DFT results

Task: estimate the HSE06 (partly with r2SCAN force constants) + T-matrix and Boltzmann transport result for Mn incorporated on the Ga sublattice in corundum-type Ga₂O₃ (orientation-averaged, defect charge +1, spin moment 3 μB, neglecting scattering by free electrons and holes) (remark: the same calculation in r2SCAN missed its lab check on dopants that give free carriers; the defect's scattering is probably a little low; leaves out scattering by the defect's spin or reorientation).
Answer: threshold defect concentration (10% decrease in lattice thermal conductivity κ_lat, 300 K) 3.2e+20 per cm³